Q: What does GFN1-xTB (tight binding) give for Ga₆AlInAs₇Sb (No. 8) (-1% uniaxial strain along [001])?
A: The ΔE vs. the undeformed cell is 0.583 meV/atom and the σ (uniaxial, tension positive) is -0.753 GPa.

Q: What does PET-OMAD-S (machine-learned potential) give for MgPb₃S₄ (No. 166)?
A: The Voigt–Reuss–Hill shear modulus is 26.25 GPa, the Young's modulus (Voigt–Reuss–Hill average) is 68.46 GPa, the single-crystal elastic constant C11 is 84.48 GPa, the single-crystal elastic constant C12 is 36.00 GPa, the single-crystal elastic constant C13 is 48.72 GPa and the single-crystal elastic constant C33 is 91.05 GPa.

Task: estimate the r2SCAN result for Rh3Zn2Sb (P-3m1) (-1.6% uniaxial strain along [11-20]) (remark: doubtful: the k-mesh, or the interpolation on it, may be too coarse).
Answer: ΔE vs. the undeformed cell -1.163 meV/atom and σ (uniaxial, tension positive) 0.283 GPa

Task: estimate the r2SCAN result for Sc5As4S (I4/mmm).
Answer: single-crystal elastic constant C33 212.8 GPa, single-crystal elastic constant C44 52.54 GPa, Hill-averaged Poisson ratio 0.221, speed of sound (longitudinal, polycrystalline) 6.233 km s⁻¹, transverse sound velocity vt of the polycrystalline aggregate 3.732 km s⁻¹ and θD from the mean sound velocity 453.1 K